Simulation summary

polar orthorhombic (Pca21) HfO2 with Y on 6.25% of the cation sites and compensating vacancies on 1.56% of the O sites, (111) film at -3% biaxial strain, one quasi-random Hf30Y2O63 cell, single domain, axis 1 the long one and 3 along the polarization as counted from fluorite by r2SCAN+rVV10 → clamped-ion piezoelectric coefficient e33 0.59 C/m², internal-strain part of the piezoelectric stress constant e33 -2.58 C/m², C33 at fixed internal atomic coordinates 483 GPa
gaseous Rh(NH2NH)(C2H4)2 by ωB97X-D3(BJ) → electric dipole moment 2.97 D
GaN with dual cation substitution by Zn (16.7%) and Nb (8.33%) in the layered-hexagonal (h-BN-type) phase, layers held planar, relaxed lattice parameters and positions (zero stress), one Ga$_{36}$Zn$_{8}$Nb$_{4}$N$_{48}$ SQS, no configurational averaging by PBEsol (remark: not checked against measurements) → energy above the wurtzite phase 346.3 meV per formula unit
Ga DB backed by three N atoms near the interface of Si$_{3}$N$_{4}$ with the polar faces of GaN, 0.6 Å into the GaN from interface 1, the Ga face, (0001), of GaN against Si3N4, total charge 0, reaction: Ga• + H2 → Ga-H + H by r2SCAN+rVV10 (remark: one path at one site in one model; a route with other bond changes is lower; the released atom ends up bonded, not free; an end point may not be fully relaxed; not checked against measurements) → apparent activation energy relative to the separated neutral dangling bond and gas-phase H$_{2}$ 1.27 eV
hydrogen interstitial (H_i) in amorphous Ga-Zn oxide with Ga:Zn = 1:1, independent structural model 8 with 162 atoms by HSE06 (remark: a learned potential made the glass; not checked against measurements; the RPA puts such levels lower in energy) → charge transition level ε(+1/-1) below the CBM using the lowest-energy site of each charge state (-1 state restricted to the hydride) -0.46 eV, (+1/-1) charge transition level below the conduction band minimum, between the most stable site of each charge state -0.46 eV
hydroxylated monoclinic ZrO2(-111), with 4.5 bridging OH per nm², surface O atom (bonded to H and Zr, and to Mo of the adsorbate; 0.8 Å above the adsorbate-free surface's top heavy atom) beside intact adsorbed MoO2Cl2, coverage 0.75 per nm² by PBEsol ΔSCF on r2SCAN+rVV10 geometries (remark: its lab check passed, but had no case like this; a bond of the surface opens) → O 1s BE (vs. E$_{vac}$ of the adsorbate-free surface, one-point calibration to experiment) 536.19 eV, O 1s relative binding energy (substrate line set to zero) 1.36 eV
gaseous OiPr⁻, anion of: isopropoxyl radical by ωB97M-V//ωB97X-D3(BJ) → spin multiplicity of the lowest electronic state 1
zinc-blende Si$_{0.5}$Ge$_{0.5}$ (F$\bar{4}$3m), Cr replacing Si, ordered compound, not a random alloy, M$_{tot}$(q = 0) = 2 μB, M$_{tot}$(q = -1) = 3 μB by HSE06 (remark: may be a broken-symmetry spin state; such values missed their lab check) → FWHM at 0 K of the luminescence from electron capture by a centre of charge 0 0.09 eV, PL FWHM (0 K, hole capture, initial charge -1) 0.10 eV
bare Au(111), ordered monolayer of the thiol C11H24S (R-SH → RS* + ½ H2, R = undecyl), 4.58 molecules per nm², 1 per cell by BEEF-vdW on rev-vdW-DF2 geometries (remark: this kind of calculation missed its lab check; without the metal adatoms that real thiolates bind; such changes were mostly too negative; without the herringbone reconstruction) → ΔΦ -1.28 eV
a-SiO$_{2}$ (4.1 OH/nm²), reaction [C5H9O2]* + Mo(CO)6 → [C5H9O2]Mo(CO)5* + CO at a full inhibitor layer of pivalic acid (bound by tBuCOOH + OH* → C5H9O2* + H2O; 2.8 per nm²), less one molecule per cell,, 1.45 nm² surface unit cell, gas-phase pressure of 10 Pa by transition-state theory on rev-vdW-DF2//r2SCAN+rVV10 (remark: not checked against measurements; an unconfirmed saddle; one patch of a glass that a learned potential made; the separated products may be too high; the slab has a lower form; with estimated vibrations) → log10 of the net rate per site in s⁻¹ at 150 °C, ignoring competing reactions -9.8, log10 of the net rate per site in s⁻¹ at 250 °C, ignoring competing reactions -7.9, log10 of the net rate per site in s⁻¹ at 350 °C, ignoring competing reactions -6.6
gas-phase reaction B(NEtMe)3 + H2S → B(NEtMe)2(SH) + HNEtMe by r2SCAN-D4//PBE0-D3(BJ) (remark: not checked against measurements; the barrier from the reactants' complex may be much higher) → single-step enthalpy of the transition state relative to separated reactants at 298 K 68.0 kJ mol⁻¹
monoclinic HfO$_{2}$, Cu interstitial, charge +1, atom: Cu with 4 O at 1.91 to 2.44 Å and 4 Hf at 2.57 to 2.84 Å, part of the defect by PBEsol ΔSCF on r2SCAN geometries (remark: such values missed their lab check, which had only other elements) → Cu 2p XPS chemical shift vs. Cu on the Hf site (q = -3) 3.12 eV
O-vacancy defect near the Hf$_{0.5}$Zr$_{0.5}$O$_{2}$(100) (orthorhombic)/SiO$_{2}$ (amorphous) interface, d = 0.4 Å from interface 2 into the orthorhombic Hf$_{0.5}$Zr$_{0.5}$O$_{2}$ layer, nearest neighbours 1 Hf, 1 Zr by HISS (remark: one site in one model; shallow levels aren't counted) → stable charge q for E$_{F}$ at the VBM of orthorhombic Hf$_{0.5}$Zr$_{0.5}$O$_{2}$ 2 e, q$_{stable}$ at E$_{F}$ = E$_{CBM}$ of orthorhombic Hf$_{0.5}$Zr$_{0.5}$O$_{2}$ 0.00 e
Ru(0001) (clean) vs. a-SiO$_{2}$ (4.1 OH nm⁻²), initial uptake of bis(acetylacetonato)dicarbonylruthenium after the inhibitor aniline (100 Pa; a full layer wherever it stays), p$_{precursor}$ = 10 Pa by transition-state theory on rev-vdW-DF2//r2SCAN+rVV10 (no better than guessing on published processes) (remark: this method missed its lab check on sticking probabilities; first steps on ideal surfaces, not a film's selectivity; one patch of a glass that a learned potential made; the slab has a lower form; this approach missed its lab check on selectivity; uptake on Ru(0001) may be too high; uptake on SiO2 is rough) → decadic logarithm of the uptake rate ratio r(Ru(0001))/r(SiO$_{2}$) at 250 °C 11.3
Cu$_{2}$As (P4/nmm) by r2SCAN (remark: not checked against measurements) → fraction of the Fermi surface area on open sheets 80 %, closed hole pocket share of the Fermi surface area 17 %, closed electron pockets, proportion of FS area 2 %
fully strained (unrelaxed in-plane) epitaxial Zn layer on Ta(110), 3 atomic layers by r2SCAN+rVV10 → electron work function 4.60 eV, nearest-neighbor distance from the first layer to substrate Ta 2.74 Å, net Bader charge per atom of the first layer -0.22 e, absolute Hirshfeld spin moment per atom of the top layer 0.00 μB